## OsAl [Pm-3m, No. 221], vacancy-assisted Rh migration, Al sublattice, paired with V_Al, rich limits at the elemental references or the onset of spontaneous vacancy formation, other compounds not considered
RPBE on r2SCAN geometries results
remark: the same calculation in r2SCAN missed its lab check; a lower, disordered structure isn't counted; an upper bound; diffusion in real samples may be far faster
activation energy of diffusion with equilibrium vacancies (Os-rich): 5.41 eV
activation energy of diffusion with equilibrium vacancies (Al-rich): 6.13 eV

## iridium monosilicide (IrSi) [Pnma, No. 62], vacancy-assisted Zr migration, Ir sublattice, paired with V_Ir, lattice parameters b < a < c, rich limits at the elemental references or the onset of spontaneous vacancy formation, other compounds not considered
RPBE on r2SCAN geometries results
remark: the same calculation in r2SCAN missed its lab check; may not be converged with the cell's size; diffusion in real samples may be far faster
activation energy of diffusion with equilibrium vacancies (Ir-rich): 3.60 eV
activation energy of diffusion with equilibrium vacancies (Si-rich): 2.27 eV

## titanium disilicide (TiSi<sub>2</sub>) [Cmcm, No. 63], vacancy-assisted Ru migration, Ti-site substitution plus Ti vacancy, a < c < b cell convention, element-rich limits at the elemental phases or spontaneous vacancy onset, ignoring other compounds
r²SCAN results
remark: this method missed its lab check; an upper bound; diffusion in real samples may be far faster
activation energy of diffusion with equilibrium vacancies (Ti-rich): 6.92 eV
activation energy of diffusion with equilibrium vacancies (Si-rich): 5.51 eV

## niobium subnitride (Nb<sub>2</sub>N) [P-31m, No. 162], vacancy-assisted Ga migration, Nb sublattice, paired with V_Nb, rich limits at the elemental references or the onset of spontaneous vacancy formation, other compounds not considered
optB86b-vdW on r2SCAN geometries results
remark: the same calculation in r2SCAN missed its lab check; diffusion in real samples may be far faster
activation energy of diffusion with equilibrium vacancies (Nb-rich): 5.80 eV
activation energy of diffusion with equilibrium vacancies (N-rich): 4.23 eV